Computed values

| Crystal | Symmetry | Theory | Long-wavelength index of refraction | ε∞ | Refractive index at a wavelength of 589 nm | Zero-frequency electronic birefringence Δn(0) | Birefringence Δn at 589 nm | Abbe number |
|---|---|---|---|---|---|---|---|---|
| Na2MgH4 | I41/acd | r2SCAN shifted to the HSE06 gap | 1.73 | 2.99 | 1.78 | 0.011 | 0.013 | 21 |
| CsRb2VO4 | Pmn21 | r2SCAN shifted to the HSE06 gap | 1.70 | 2.90 | 1.74 | 0.005 | 0.006 | 31 |